Simulation summary

CrNbSe4, sheet, +1.2% biaxial strain in its plane
functional: HSE06 hybrid DFT
remark: doubtful: this k-mesh is coarse for a metal
electron work function: 5.52 eV

Sn4S5Se3 (space group Cm)
functional: PBEsol+D3
remark: doubtful
directional harmonic mean hole mass ⟨1/mh*⟩⁻¹: 0.550 m₀

LiTaO3 (space group R-3c)
functional: r2SCAN meta-GGA
length of lattice vector a: 5.187 angstrom
c lattice constant: 13.70 angstrom
density ρ: 7.363 g/cm^3
avg. NN distance rNN: 1.968 angstrom
d_min(Ta–first shell): 1.986 angstrom
maximum distance from Ta to its first-shell neighbors: 1.986 angstrom
measured: a = 5.22, c = 13.763 Å (trigonal); LiTaO3 (R3c): density = 7450 kg/m³ (single crystal, trigonal 3m)

AlB3As4 (space group C2/m)
functional: rVV10
V/N: 18.9 Å^3/atom

Hg3Bi2 (space group P-3m1)
functional: PET-OMAD-S (machine-learned potential)
remark: doubtful: it relaxed to a cell whose proportions differ from the given one's by over 8%; without LO-TO splitting
highest-frequency Γ mode without LO–TO splitting: 93 cm⁻¹

YN (space group Fm-3m), on the lattice of InN
functional: PW91
remark: doubtful
N(E) within ~0.2 eV of EF: 0.021 states/eV per atom

Ir7Pt (space group Cmmm), ε_biax = +2.4% in the (010) plane
functional: vdW-DF-C09
N(E) within ~0.2 eV of EF: 1.086 states/eV per atom
energy relative to the unstrained structure: 27.60 meV per atom
average in-plane stress (σxx + σyy)/2 (tensile > 0): 11.88 GPa

cubic PbVO3 (space group Pm-3m)
functional: DFT (PBEsol)
magnetic moment: 0.07 μB per atom